First-principles data

Co<sub>5</sub>Mn<sub>2</sub>O<sub>8</sub> (space group No. 71) | r2SCAN+U | density: 5.71 g/cm³ | energy above competing phases: 32 meV/atom
NaGaS2 (space group I222) | r2SCAN+rVV10 | density: 2.47 g/cm³ | cohesive energy: 3.60 eV/atom
MgAl<sub>2</sub>H<sub>8</sub> (space group No. 3) | vdW-DF-cx | density: 1.31 g/cm³ | energy above competing phases: 87 meV/atom [experiment: MgAl2H8 (P-3m1): density 1.1 g/cm³]
Fe<sub>2</sub>SeS<sub>3</sub> (space group No. 7) | r2SCAN | density: 5.72 g/cm³ | energy above competing phases: 42 meV/atom | cohesive energy: 3.87 eV/atom
cubic Laves phase YPt<sub>2</sub> | r2SCAN | density: 14.23 g/cm³ | cohesive energy: 6.33 eV/atom | states at Fermi level: 0.453 per eV per atom
orthorhombic AgF<sub>2</sub> | rev-vdW-DF2 | density: 5.65 g/cm³ [experiment: density 5.942 g/cm³ (293 K)]
Sr<sub>2</sub>Pt<sub>2</sub>Cd (space group No. 71) | r2SCAN | density: 9.04 g/cm³ | energy above competing phases: 1 meV/atom | cohesive energy: 4.02 eV/atom | states at Fermi level: 0.45 per eV per atom
Ni<sub>5</sub>Co<sub>4</sub>Se<sub>8</sub> (space group No. 216) | PBE | density: 6.71 g/cm³ | energy above competing phases: 27 meV/atom | cohesive energy: 4.08 eV/atom | states at Fermi level: 0.83 per eV per atom
Cs<sub>2</sub>NiMnCl<sub>6</sub> (space group No. 164) | r2SCAN+U+rVV10 | density: 3.66 g/cm³ | energy above competing phases: 3 meV/atom
NpGeTe (space group No. 139) | r2SCAN+rVV10 | density: 9.54 g/cm³ | energy above competing phases: 62 meV/atom | cohesive energy: 4.67 eV/atom | states at Fermi level: 0.45 per eV per atom
Ti<sub>2</sub>Fe<sub>2</sub>Ru<sub>2</sub>SnSb (space group No. 166) | r2SCAN | density: 9.16 g/cm³ | energy above competing phases: 122 meV/atom | cohesive energy: 4.98 eV/atom | states at Fermi level: 0.49 per eV per atom
HfAuAl (space group No. 160) | r2SCAN | density: 11.46 g/cm³ | cohesive energy: 4.94 eV/atom | states at Fermi level: 0.38 per eV per atom